Calculated properties

Within LDA, polar orthorhombic HfO2 (space group Pca2₁) (pinned to the (101) surface mesh of the polar phase at -2% biaxial strain, own lowest-energy film orientation) (remark: not checked against measurements) is found to have an energy difference from the polar Pca2_1 film, E − E_film(Pca2_1) of 0.0 meV per formula unit.